{"compound": "ReB2-type RuB2", "space_group": "P63/mmc", "method": "HSE06", "lowest optical-branch frequency at the BZ center (negative for an imaginary mode) [cm^-1]": 182.6}
{"compound": "Mg8SeSTe6", "space_group": "Pm", "system": "+1% uniaxial strain along [010]", "method": "HSE06", "lowest optical-branch frequency at the BZ center (negative for an imaginary mode) [cm^-1]": 44.18}